Task: estimate the DFT-r2SCAN result for GdAg2In (space group Pm-3m).
Answer: magnetic moment per atom 1.91 μB/atom

Q: What does DFT-r2SCAN give for V₂NbCo₃ (space group P4/mmm) (remark: doubtful: it relaxed to a cell whose proportions differ from the given one's by over 8%)?
A: The lowest Γ-point phonon frequency excluding acoustic modes (imaginary reported as negative) is 126.7 cm-1.

Task: estimate the evGW@r2SCAN result for Zn₂NiO₃ (space group P3̄m1).
Answer: calculated bandgap 3.15 eV

Task: estimate the PET-OMat-S (machine-learned potential) result for Mg₄La₄Al₃CdIn₄ (space group P4̄3m) (remark: without LO-TO splitting).
Answer: maximum zone-center phonon frequency (no LO-TO splitting) 200 cm-1